First-principles data

compound, symmetry, case, method, Wulff-averaged surface energy from slabs optimized solely with a machine-learned force field [J m⁻²], "fraction of the equilibrium crystal shape covered by its dominant {hkl} family, from slabs relaxed only with a machine-learning potential [%]", flatness of the Wulff polyhedron from surface slabs optimised solely by an ML potential, equilibrium morphology elongation from slabs optimized solely with a machine-learned force field, Wulff shape sphericity from slabs relaxed only with a machine-learned potential, "fraction of the equilibrium crystal shape covered by {001} facets, from slabs relaxed only with a machine-learned potential [%]"
hafnium thallium boride (Hf2Tl2B), P-3m1, face: (0 0 1), "PET-OMat, on slabs that it relaxed and DFT didn't", 0.87, 41, 1.97, 1, 0.84, 41